Calculated properties

According to DFT-HSE06, a complex of indium replacing hafnium and tin replacing hafnium in monoclinic HfO2 in P21/c has a transition level above valence band (0/-1) of 0.56 eV, a transition level below conduction band (0/-1) of 5.13 eV, a transition level above valence band (-1/-3) of 4.68 eV and a transition level below conduction band (-1/-3) of 1.01 eV. At the DFT-r2SCAN level, a random alloy of Nb1−xVx (x = 0.25) in Im-3m shows a mixing energy of 48.2 meV/atom, an interaction parameter of 0.257 eV per shared site, a density of 8.10 g/cm³ and a volume above Vegard's law of 1.0 %. At the DFT-r2SCAN level, diffusion of interstitial magnesium in wurtzite ZnO (+2 charge state) shows a migration barrier (within the (0 0 1) plane) of 0.90 eV and a upper bound on the migration barrier (in all three dimensions) of 1.00 eV. At the DFT-r2SCAN level, a (111)-oriented surface of Cu3Au-type Cu3Pd (outermost layer Cu3Pd, subsurface Cu3Pd) shows a work function of 4.8 eV. At the DFT-HSE06 level, Ta on Hf's site next to a vacancy of O in HfZrO4 in Pc (an ordered alloy) (remark: some electrons of Ta_Hf–v_O(-5) may be the host's own; Ta_Hf–v_O(-5) may not be converged) shows a net spin moment (charge -5) of 0 μB. According to DFT-r2SCAN, the (001) surface of Sr2Mn3Sb2O2 in I4/mmm (ending in Sb over 2 Mn) has a work function of 5.6 eV. At the r2SCAN+rVV10 level, IrF4 in P21/c shows a layer electron affinity of 7.73 eV, a layer net moment of 1 μB per formula unit, a layer thickness between outermost nuclei of 3.27 Å, a layer spacing in the crystal of 4.62 Å and a shortest contact between layers of 2.76 Å. According to r2SCAN with HSE06 band edges, interstitial H in DyBi2O4I in P4/mmm (in the growth that favours it most) (remark: further charges may be stable) has a formation energy with Fermi level in mid gap of 0.62 eV. At the RPA+ on HSE06's orbitals level, diffusion of interstitial phosphorus in β-Si3N4 (-1 charge state) (remark: this method missed its lab check) shows a migration barrier (along [0 0 1]) of 0.64 eV. According to DFT-r2SCAN, a (001)-oriented surface of RhSr2SbO6 in P21/c (outermost layer 2 O, subsurface RhSb, from the bulk band edges) has an electron affinity of 4.5 eV. According to r2SCAN+rVV10, a (110)-oriented surface of ZnLa5Te4 in I4/m (outermost layer LaTe, subsurface Te) has a work function of 3.0 eV. At the r2SCAN with HSE06 band edges level, a vacancy on the arsenic sublattice in cubic Mg3As2 in Ia-3 (site at 0 0 0, multiplicity 8, Wyckoff letter a) shows a transition level above valence band (+3/+2) of 0.38 eV, a transition level below conduction band (+3/+2) of 1.67 eV, a transition level above valence band (+2/+1) of 0.56 eV, a transition level below conduction band (+2/+1) of 1.49 eV, a transition level above valence band (+1/0) of 1.88 eV and a transition level below conduction band (+1/0) of 0.17 eV. According to DFT-r2SCAN, a (20-1)-oriented surface of SnCdCu2SeS3 in Cm (outermost layer CdSnS2, subsurface Cu2SeS and, on the other side, outermost layer Cu2SeS, subsurface CdSnS2) has a mean surface energy of 0.50 J/m² and a mean tensile surface stress averaged over directions of 0.5 N/m. At the DFT-HSE06 level, a (112)-oriented surface of GaSr2BaO4F in I4/mcm (outermost layer half a layer of Ga2F2, subsurface O, from the bulk band edges) shows an electron affinity of 0.2 eV. According to DFT-HSE06, Ba on Rb's site in Cs2Rb3Br5 in C2/m (site 2a at 0 0 0) has a transition level above valence band (+1/0) of 4.99 eV and a transition level below conduction band (+1/0) of 0.21 eV. At the r2SCAN+rVV10 with HSE06 band edges level, a vacancy on the indium sublattice in orthorhombic InLiSe2 (remark: further charges may be stable) shows a transition level above valence band (+3/+2) of 0.07 eV, a transition level below conduction band (+3/+2) of 2.58 eV, a transition level above valence band (+2/+1) of 0.56 eV, a transition level below conduction band (+2/+1) of 2.10 eV, a transition level above valence band (+1/-1) of 1.21 eV and a transition level below conduction band (+1/-1) of 1.45 eV.